At the DFT (r2SCAN) level, Cs₃BiAs₂F₁₈ (P3̄) shows a ΔE_mix vs. R3̄ CsAsF₆ and R3̄ CsBiF₆ of 2.555 meV atom⁻¹.